Computed values

Compound, Space group, Theory, Result
bixbyite Y2O3, -, a fit to the RPA's screening (on r2SCAN's bands), inverse range of the screening 1.38 Å⁻¹
Fe4GeAs, P-62m, r²SCAN, shear modulus 30 GPa; Young's modulus 80 GPa
BiCu7Sc6O14, "R-3, No. 148", HSE, calculated band gap 3.64 eV
BaHI, "P4/nmm, No. 129", HSE, calculated band gap 3.58 eV
Co2Mn4O11, "C2/c, No. 15", r2SCAN+U, volume 9.0 Å³ per atom
Ca5YGe3(001) surface, "Pnma, No. 62", r²SCAN, work function 2.79 eV
MgTiGe3O9(0001) surface, "R-3, No. 148", r²SCAN, surface energy 0.99 J/m²
Nb4N5(001) surface, "I4/m, No. 87", RPBE, adsorption energy of N by RPBE 0.82 eV